Calculated properties

Within r²SCAN, ordered Rb0.5K0.5CrF4 (space group Pmmn) is found to have a maximum spin magnetic moment on a single atom of 2.850 μ_B.
PbGeSiO6 (space group P2) was studied in r²SCAN, where its mean Pb-site bond distance (CN = 4) equals 2.048 Å.
ordered Sn0.5Si0.5O2 (space group P-421m) was studied in r²SCAN, where its crystal density equals 5.926 g/cm³, its average nearest-neighbour interatomic distance equals 1.831 Å, its cell parameter a equals 4.466 Å, its lattice parameter c equals 5.924 Å and its mean Si-site bond distance (CN = 6) equals 1.821 Å.
ordered Hf0.5Ti0.5N (space group P4/mmm) (+1.6% uniaxial strain along [110], other dimensions held) was studied in GGA-PBEsol, where its lowest zone-center optical phonon frequency (negative if imaginary) equals 196.5 cm⁻¹.
Within PET-OMAD-S (machine-learned potential), TaW (space group Cmme) (-0.5% biaxial strain in the (100) plane) is found to have an energy difference ΔE with respect to the unstrained lattice of 0.753 meV atom⁻¹ and a mean biaxial stress (tension positive) of -1.453 GPa.
MnTe (space group Fm-3m) (no spin) was studied in PW91, where its DOS within ~0.4 eV of EF equals 2.499 states/eV per atom.
h-BN (space group P63/mmc) (at 1.5 GPa) was studied in r²SCAN+rVV10, where its CBM effective mass equals 0.49 m₀.
Within GGA-PBE, RbCuTiN2 (space group P-4m2) is found to have a CBM effective mass of 0.43 m₀.